Task: estimate the N12 result for TiBrClI (space group P21/m, #11) (remark: doubtful: it includes the strain energy of another functional's geometry).
Answer: mixing energy relative to TiBr2I and TiCl2I in the Cmcm structure -0.357 meV atom⁻¹